Computed values

With rev-vdW-DF2, we obtain for H(ads) as an atomic adsorbate on Al-terminated Ni2Al3(10-11) a shortest adsorbate-to-substrate H–Al bond distance of 1.61 Å.

Calculations on atomic H adsorbed on Al-terminated Al3Ti(110) precovered with 10.7 C per nm² (1.4 nm² cell) with rev-vdW-DF2 (remark: the surface itself rearranges; the layer rearranges into a lower form than its reference; the layer has a lower arrangement that the search missed; may include a further rebuilding of the surface) yield a shortest adsorbate-to-substrate H–Al bond distance of 1.81 Å.